Calculated properties

the reaction HfF4* → HfF3* + F* on Si-terminated HfSi(210) (axes b < c < a) by rev-vdW-DF2 (remark: this method puts whole depositions too far uphill) -> reaction energy relative to isolated adsorbed species, without coadsorbate interactions 0.42 eV
reaction H2* + I* → HI* + H* on Al/Cu-terminated η2-CuAl(001) (axes b < c < a) by rev-vdW-DF2 (remark: not checked against measurements) -> reaction energy relative to isolated adsorbed species, without coadsorbate interactions 1.37 eV
a-HfSiO4, reaction Si-O + H2S → Si-SH + H-O of one molecule with one Si-O bond, single typical site, bond length 1.66 Å, target Si coordination: 4 O, leaving O coordination: 1 Si and 2 Hf, angles to the bond at O: 100°, 101° by r²SCAN+rVV10 (remark: this method missed its lab check on reaction energies; a learned potential made the glass; other bonds change too; the search is unsure in glasses with a metal) -> energy of reaction from the separated gas molecule and glass, negative when energetically favored 1.40 eV
hydrogenated amorphous silicon, with 10% H (modelled as H12Si108), reaction Si-H + H2S → Si-SH + H2 of one molecule with one Si-H bond, at one 1.49 Å bond picked as typical, with the attacked Si bonded to 2 H and 2 Si, and the leaving H to 1 Si by r²SCAN+rVV10 (remark: this method missed its lab check on reaction energies; a learned potential made the glass; some cells of the glass have a lower form) -> ΔE_rxn (vs. free molecule + empty glass, by-product removed to the gas phase, negative = favourable) -0.52 eV
Ge(111), with one H on each top Ge atom, etch step (*Ge)SiH(OH)2 → *GeH + Si(OH)2(g) (Si(OH)2 leaving), 1.25 nm² cell by rev-vdW-DF2//r²SCAN+rVV10 (remark: not checked against measurements) -> reaction energy to the pre-desorption adsorbed state 1.45 eV
dissociation step SiH3CH3(ad) → CH3(ad) + SiH3(ad) on Ni/Si-terminated NiSi(111) precovered with 2.6 × 10¹⁴ Si atoms/cm², surface cell area 1.16 nm² by rev-vdW-DF2 (remark: not checked against measurements) -> reaction energy relative to isolated adsorbed species, without coadsorbate interactions -0.78 eV
amorphous SiOₓ with x = 1.75 (modelled as Si40O70), reaction Si-O + HBr → Si-Br + H-O of one molecule with one Si-O bond, at one 1.63 Å bond picked as typical, with the attacked Si bonded to 3 O and 1 Si, and the leaving O to 2 Si at an angle of 147° to the bond by PBE0-D3(BJ) on r²SCAN+rVV10 geometries (remark: the same calculation in r2SCAN+rVV10 missed its lab check on reaction energies; the glass is a bond-switching model; the attacked bond doesn't fully break) -> energy of reaction from the separated gas molecule and glass, negative when energetically favored 1.17 eV
reaction Al(N(CH3)2)(EtCp)* → Al(EtCp)* + N(CH3)2* on Al/Ru-terminated RuAl(110) by optB88-vdW//rev-vdW-DF2 (remark: this method puts whole depositions too far uphill; an adsorbate's ring lies on the surface, and has nearly left its metal) -> reaction energy relative to isolated adsorbed species, without coadsorbate interactions 0.36 eV
bare InAs(110), reaction Bi (adatom) + As (top layer) → Bi (top layer) + As (adatom) (an adatom's exchange into the top layer), 1.57 nm² surface cell by HSE06-D3(BJ)//r²SCAN+rVV10 (remark: not checked against measurements) -> reaction energy (ΔE_rxn) 0.67 eV
dissociation of adsorbed SiCl3F into adsorbed SiCl2F and Cl on the Co/Si-terminated CoSi2(110) surface by r²SCAN+rVV10//rev-vdW-DF2 (remark: not checked against measurements) -> reaction energy relative to isolated adsorbed species, without coadsorbate interactions -1.02 eV
unpassivated Rh(111) surface, reaction AlMe2(OiPr) → AlMe(OiPr)* + Me* (dissociative adsorption), 0.99 nm² surface cell by r²SCAN+rVV10 (remark: not checked against measurements; r2SCAN+rVV10's magnetism here may be an artefact) -> reaction energy ΔE, separated reactants → product -2.82 eV, energy of the product at the best site found, relative to the separated reactants -2.87 eV
CH3CH2I* → CH3CHI* + H* on Ir(111) precovered with 4.8 I/nm², surface cell area 1.03 nm² by RPBE//rev-vdW-DF2 (remark: not checked against measurements; an adsorbed state may be short-lived) -> reaction energy relative to isolated adsorbed species, without coadsorbate interactions 0.65 eV
BPSG oxide with atomic ratios B/Si = 3/14 and P/Si = 2/14 (simulation cell Si28B6P4O75), reaction Si-O + HBr → Si-Br + H-O of one molecule with one Si-O bond, one representative site, d(Si–O) = 1.62 Å, ∠Si–O–Si = 142°, attacked Si bound to 4 O, leaving O to 2 Si by rev-vdW-DF2 on r²SCAN+rVV10 geometries (remark: the same calculation in r2SCAN+rVV10 missed its lab check on reaction energies; the glass is a bond-switching model; the attacked bond doesn't fully break) -> energy of reaction from the separated gas molecule and glass, negative when energetically favored 1.34 eV
clean AlN(0001)-2×2 with Al adatoms, reaction HCl(g) → Cl* + H* (dissociative adsorption; Cl goes to the Al rest atom and H to the Al adatom) at an adatom and the nearest rest atom (bare Al and bare Al), 1.00 nm² cell by r²SCAN+rVV10 (remark: not checked against measurements) -> reaction energy ΔE, separated reactants → product -3.01 eV
the reaction SiH2Br2* → SiHBr2* + H* on W(110) by optB88-vdW//rev-vdW-DF2 (remark: not checked against measurements) -> reaction energy relative to isolated adsorbed species, without coadsorbate interactions -0.35 eV
a-GeSe2, reaction Se-Se + HCl → Se-Cl + H-Se of one molecule with one Se-Se bond, typical homopolar bond of 2.35 Å, target Se with 1 Se and 1 Ge neighbours, departing Se with 1 Se and 1 Ge neighbours, making 96° with the bond by r²SCAN+rVV10 (remark: this method missed its lab check on reaction energies; a learned potential made the glass; the attacked bond doesn't fully break) -> energy of reaction from the separated gas molecule and glass, negative when energetically favored 0.43 eV
(2×1) Si0.5Ge0.5(100) with one hydrogen atom chemisorbed on each atom of the surface dimers, etch step (*GeH)(*Si)2SiH + H(g) → (*GeH)(*Si)SiH2 + *Si• (H• breaking the Si-Si back bond), at a site with one Si that starts bonded to H at 1.49, Si at 2.35, Si at 2.36 and Ge at 2.46 Å, whose 2.36 Å bond breaks, 1.22 nm² cell by rev-vdW-DF2//r²SCAN+rVV10 (remark: not checked against measurements; one random arrangement of the alloy) -> ΔE (separated reactants → product) -1.11 eV
elementary step SiI2OCH(CH3)2* → CH3CH(CH3)O* + SiI2* over Si/Ti-terminated C54-TiSi2(131) with lattice axes ordered a < b < c by RPBE//rev-vdW-DF2 (remark: not checked against measurements) -> reaction energy relative to isolated adsorbed species, without coadsorbate interactions -0.46 eV
reaction Al(CH3CH(CH2)CH3)2(hfac)* → Al(CH3CH(CH2)CH3)2* + hfac* on Al/Cu-terminated θ-CuAl2(101), hfac: hexafluoroacetylacetonate by optB88-vdW//rev-vdW-DF2 (remark: this method puts whole depositions too far uphill; the surface itself rearranges) -> reaction energy relative to isolated adsorbed species, without coadsorbate interactions 0.49 eV
Al(CH3CH(CH2)CH3)2F* → Al(CH3CH(CH2)CH3)2* + F* on the Al-terminated NiAl(100) surface by r²SCAN+rVV10//rev-vdW-DF2 (remark: this method puts whole depositions too far uphill) -> reaction energy relative to isolated adsorbed species, without coadsorbate interactions 0.06 eV
2×1-reconstructed silicon (100) surface with each dimer capped by one OH and one H, every OH at the same end along the row, reaction O-H* + O-SiH2(NEt2)* → (O)2SiH2* + HNEt2 (later ligand exchange; following O-H* + SiH2(NEt2)2 → O-SiH2(NEt2)* + HNEt2; the grafted Si is bonded to one O of the surface), 1.18 nm² supercell by RPBE//r²SCAN+rVV10 (remark: not checked against measurements; may be largely strain) -> reaction energy to the separated products -0.51 eV, energy of reaction to the adsorbed products, without desorption -0.29 eV, gaseous product desorption energy -0.22 eV
bare GaAs(110), etch step (*As)2(*AsCl)GaCl → the surface without it + GaCl(g) (GaCl leaving; once the site has reacted with 1 Cl2), 1.35 nm² cell by HSE06-D3(BJ)//r²SCAN+rVV10 (remark: not checked against measurements) -> reaction energy to separated products 2.90 eV, desorption energy of the gas-phase product 1.22 eV
Langmuir–Hinshelwood step acac(a) + CH3CH2OH(a) → Hacac(a) + CH3CH2O(a) over Cu(111), Hacac: acetylacetone (enol), acac: acetylacetonate by optB88-vdW//rev-vdW-DF2 (remark: not checked against measurements) -> reaction energy relative to isolated adsorbed species, without coadsorbate interactions -0.17 eV
the reaction Zr(N(CH3)2)3(Cp)* + H* → Zr(N(CH3)2)2(Cp)* + HN(CH3)2* on Al-terminated D023-ZrAl3(110) by optB88-vdW//rev-vdW-DF2 (remark: this method puts whole depositions too far uphill) -> reaction energy relative to isolated adsorbed species, without coadsorbate interactions -1.31 eV